Computed values

[r²SCAN] BiSbSe2Te (R3m) (remark: doubtful: it includes the strain energy of another functional's geometry): formation energy = -0.24 eV/atom
[PBE] orthorhombic CaFeSn (Imm2, #44): formation energy = -0.14 eV/atom